Computed values

Sr4TiRuO8 in Cmmm
functional: r²SCAN
mean separation ⟨d⟩ between ruthenium and its 6 closest neighbors: 1.988 angstrom

IrRuPtNiSi4 in Ima2
functional: r²SCAN
mean separation ⟨d⟩ between ruthenium and its 6 closest neighbors: 2.478 angstrom